We ran r2SCAN on vanadium tantalum nitride (VTa₃N₄) in #187 and found that its theoretical E_g is 0.00 eV.
When beta-magnesium silicide (-2.4% (001) biaxial strain) is calculated with HSE06, the theoretical minimum direct band gap is 2.664 eV. When unstrained Mg2Si (Fm-3m) is measured, the smallest direct gap is 2.17 eV.
When Al₂Nb₄CN in #164 is calculated with RPBE, the electronic density of states near the Fermi level (within about 0.2 eV) is 0.420 states/eV per atom.
We ran r2SCAN on vanadium tantalum carbide (VTa₂C₃) in #164 and found that its cell volume per atom is 10.5 Å^3/atom.